Simulation summary

| Formula | Space group | Case | Theory | Remark | Result |
|---|---|---|---|---|---|
| sapphire (alumina) | - | N incorporated on the O sublattice neighboring a missing O atom (NO–VO), net spin 1 μB at charge +2 and 0 μB at charge +1, in a metastable form at charge +1 | hybrid DFT (HSE06) | - | double donor level (+2/+1) above E<sub>v</sub> 2.00 eV; double donor level (+2/+1) below E<sub>c</sub> 6.12 eV |
| 4H-silicon carbide | - | Al incorporated on the Si sublattice neighboring an O interstitial (Al<sub>Si</sub>–O<sub>i</sub>), in its lowest form at each charge | hybrid DFT (HSE06) | not checked against measurements | donor level (+1/0) above E<sub>v</sub> 0.27 eV; ∂(ε(+1/0) − E<sub>VBM</sub>)/∂P 2 meV/GPa; pressure derivative of the (+1/0) level depth below the conduction-band minimum 0 meV/GPa |
| ordered Hf<sub>0.5</sub>Zr<sub>0.5</sub>O<sub>2</sub> | Pc, monoclinic | Cr incorporated on the Hf sublattice (CrHf), net spin 2 μB at charge 0 and 3 μB at charge -1 | DFT (r2SCAN) | this method missed its lab check | acceptor level (0/-1) above E<sub>v</sub> 1.32 eV; acceptor level (0/-1) below E<sub>c</sub> 3.15 eV |
| GaP (gallium phosphide) | - | Cu incorporated on the Ga sublattice (CuGa), net spin 1 μB at charge -1 and 0 μB at charge -2 | hybrid DFT (HSE06) | - | double acceptor level (-1/-2) above E<sub>v</sub> 0.81 eV; double acceptor level (-1/-2) below E<sub>c</sub> 1.45 eV |